Calculated properties

Formula, Space group, Case, Functional, Result
Ti3VCN, Amm2, -, HSE06, density of states within about 0.2 eV of the Fermi energy 0.333 states/eV per atom
VHfS4, I-4, spins alternating (110) planes, MS-B86bl, largest local magnetic moment (spin contribution) 0.980 μ_B
Cd2Zn5S7, R3m, -, MACE-MPA-0 (machine-learned potential), atomic volume 21.8 Å3/atom
ZrSnSe2S2, P-4, -, r2SCAN, hole effective mass (harmonic mean over directions) 1.500 m_e